DFT results

r2SCAN+rVV10 run on Cs₂SiP₂ (Ibam, No. 72) finished: electron m* (∥ c) = 0.71 m_e, conduction-band effective mass along b = 0.73 m_e, electron effective mass along [100] = 0.77 m_e
r2SCAN run on K2Na4Ge2O7 (P21) finished: conduction-band effective mass along b = 0.42 m_e, conduction-band effective mass at 6° from [101] = 0.45 m_e, conduction-band effective mass at 6° from [10−1] = 0.46 m_e
r2SCAN+rVV10 run on ordered W₀.₅Mo₀.₅Se₀.₅S₁.₅ (P3m1, No. 156) finished: m_n* parallel to the (001) plane = 0.45 m_e
r2SCAN+rVV10 run on C₄H₉Br₂NO₂Pb₂ (P-1, No. 2) finished: conduction-band effective mass at 7° from [01−1] = 0.55 m_e, electron effective mass at 19° from the a axis = 3.2 m_e, conduction-band effective mass at 21° from [1−1−1] = 44 m_e
r2SCAN run on Pr4O4Se3 (Amm2) finished: electron effective mass along [100] = 0.098 m_e, conduction-band effective mass along b = 1.8 m_e, electron m* (∥ c) = 3.4 m_e
r2SCAN+U run on MnGa₂TeO₈ (Cmmm, No. 65) finished: electron m* (∥ c) = 2.7 m_e, conduction-band effective mass along b = 9.2 m_e, electron effective mass along [100] = 11 m_e
r2SCAN+rVV10 run on TcBr₄ (P2/c, No. 13) finished: electron m* (∥ c) = 1.1 m_e, conduction-band effective mass along b = 13 m_e, effective mass of electrons normal to the (100) plane = 22 m_e
r2SCAN+rVV10 run on NaTlCl₃ (R3, No. 146) finished: m_n* parallel to the (001) plane = 5.2 m_e, electron m* (∥ c) = 4.6 m_e
r2SCAN run on Ca₅Si₂As₆ (Pbam, No. 55) finished: electron m* (∥ c) = 0.11 m_e, conduction-band effective mass along b = 0.16 m_e, electron effective mass along [100] = 0.60 m_e
r2SCAN+rVV10 run on Rb₂CaCdP₂ (Ibam, No. 72) finished: electron m* (∥ c) = 0.21 m_e, conduction-band effective mass along b = 0.25 m_e, electron effective mass along [100] = 0.27 m_e
r2SCAN run on Li2AgScF6 (R3) finished: m_n* parallel to the (001) plane = 0.67 m_e, electron m* (∥ c) = 0.68 m_e
r2SCAN+rVV10 run on Tl₂HfI₆ (R-3, No. 148) finished: m_n* parallel to the (001) plane = 2.1 m_e, electron m* (∥ c) = 1.5 m_e
r2SCAN run on K2LaPrO4 (P2/m) finished: electron effective mass in a direction tilted 3 degrees from the c axis = 0.72 m_e, electron effective mass at 3° from the normal to the bc plane = 0.86 m_e, conduction-band effective mass along b = 0.87 m_e
r2SCAN run on LaTiTaO₆ (C2, No. 5) finished: electron m* (∥ c) = 4.4 m_e, effective mass of electrons normal to the (100) plane = 9.2 m_e, conduction-band effective mass along b = 19 m_e
r2SCAN+rVV10 run on AgCrP₂S₆ (P2/c, No. 13) finished: electron effective mass in a direction tilted 12 degrees from the c axis = 2.6 m_e, electron effective mass at 12° from the normal to the bc plane = 6.5 m_e, conduction-band effective mass along b = 48 m_e
r2SCAN+U run on Co₇Sb₂O₁₂ (C2, No. 5) finished: conduction-band effective mass along b = 0.38 m_e, conduction-band effective mass at 20° from [10−1] = 0.39 m_e, electron effective mass along [101] = 0.41 m_e
r2SCAN+rVV10 run on C22H18N4O2S2 (P-1) finished: conduction-band effective mass at 20° from [1−10] = 0.96 m_e, electron effective mass along [110] = 6.0 m_e
r2SCAN+rVV10 run on Rb2TlCd2Br7 (I4/mmm) finished: m_n* parallel to the (001) plane = 0.29 m_e, electron m* (∥ c) = 1.7 m_e
r2SCAN+rVV10 run on UBr4F (I4/m) finished: electron m* (∥ c) = 8.8 m_e
r2SCAN+U run on LiCu₂UCl₈ (P-1, No. 2) finished: electron effective mass at 19° from the normal to the ab plane = 4.4 m_e, conduction-band effective mass at 13° from [110] = 6.9 m_e, conduction-band effective mass at 17° from [1−10] = 14 m_e
r2SCAN run on Pm(SeO₃)Cl (Pnma, No. 62) finished: conduction-band effective mass along b = 1.6 m_e, electron m* (∥ c) = 6.3 m_e, electron effective mass along [100] = 12 m_e
r2SCAN+U run on DyFeO₃ (Pnma, No. 62) finished: electron effective mass along [100] = 2.1 m_e, electron m* (∥ c) = 5.2 m_e, conduction-band effective mass along b = 6.9 m_e
r2SCAN+rVV10 run on AgAuBr₄ (C2/c, No. 15) finished: electron effective mass at 10° from the a axis = 0.45 m_e, electron effective mass at 10° from the normal to the ab plane = 0.83 m_e, conduction-band effective mass along b = 3.3 m_e
r2SCAN+U run on NaLiNi(PO₄)F (P2₁/c, No. 14) finished: electron effective mass at 3° from the normal to the ab plane = 37 m_e